Computed values

When carbon-site chlorine adjacent to silicon-site boron in 4H-SiC (4H polytype, charge -1, spin 1/2, on the hexagonal site of C and the quasi-cubic site of Si, about C1 symmetry, nucleus: C with 4 Si at 1.88 to 1.89 Å, 4.42 Å from the atom with the most spin) is calculated with HSE06, the A(¹³C) principal value (smallest in magnitude) is 21.6 MHz, the ¹³C hyperfine tensor eigenvalue with the second-largest absolute value is 21.7 MHz, the largest-magnitude principal value of the ¹³C hyperfine tensor is 26.1 MHz and the core contribution to A_iso(¹³C) is -1.03 MHz.